Simulation summary

LuK2SbSe4 [P2/m, #10] by r2SCAN+rVV10 -> computed bandgap 1.65 eV
InGeTe3 [R-3, #148] by HSE06 -> computed bandgap 1.17 eV